With r2SCAN meta-GGA, we obtain for hydrogen substituting for oxygen (H_O) in amorphous InGaZnO4 generated with a cooling rate of 270 K/ps (Fermi level at the conduction band minimum, against ½O2 and ½H2) (remark: a learned potential made the glass; not checked against measurements; some of its traps are shallow in r2SCAN, and may ionise in a larger cell) a site-to-site variation (standard deviation) of ΔHf for the defect with charge -1 of 0.62 eV.